Simulation summary

Within HSE06+D3(BJ), a 2D slab of trigonal La$_2$GeI$_2$ (P$\bar{3}$m1, No. 164) (1 layer thick) is found to have a theoretical band gap of 0.8 eV.
Within hybrid DFT (HSE06), a neutral zinc-on-rhodium antisite (ZnRh) in orthorhombic MgY$_3$Ir$_2$RhZn$_2$ (Amm2, No. 38) (36-atom host supercell, chemical potentials taken from the elemental phases) (remark: doubtful: it includes the strain energy of another functional's geometry) is found to have a formation energy of 1.7 eV.